DFT results

Q: What does ωB97M-V/C-PCM//B3LYP-D4 give for SiGe oxide etching by HF2⁻(aq) (cluster Ge(OH)3-OSiH3, Ge-O bond broken) (no extra explicit waters, [etchant] = 1 mol/L, by an associative mechanism) (remark: this method missed its lab check; with so few waters the barrier may be far off)?
A: The maximum Gibbs energy rise from the reactants or any minimum to a later transition state at 25 °C is 30.0 kJ mol⁻¹ and the per-bond log10 TST rate (rate in s⁻¹) for 1 M etchant at T = 25 °C is 7.5.

Task: estimate the GGA-PBEsol result for an isolated Al adatom on Al(111) with 0.25 ML of Cu substituted into the surface layer (remark: the same calculation in r2SCAN+rVV10 missed its lab check on metal adatoms; the added element's arrangement is assumed).
Answer: adsorption energy relative to the free atom (negative = bound) -3.565 eV